DFT results

Hf4Zr6Rh9AuSn2Bi8 (#81) (temperature: 300) was studied in DFT (r2SCAN), where its lattice thermal conductivity in its best direction at 300 K by the Boltzmann equation in r2SCAN equals 6.48 W/(m K), its mean lattice thermal conductivity with one isotope of each element at 300 K by the Boltzmann equation in r2SCAN equals 6.13 W/(m K), its share of the heat-carrying phonons' scattering that is by four-phonon collisions at 300 K by the Boltzmann equation in r2SCAN equals 2.1 %, its free path beyond which half of the heat is carried at 300 K by the Boltzmann equation in r2SCAN equals 97.3 nm, its lattice thermal conductivity along a at 300 K by the Boltzmann equation in r2SCAN equals 5.88 W/(m K) and its lattice thermal conductivity along b at 300 K by the Boltzmann equation in r2SCAN equals 5.88 W/(m K).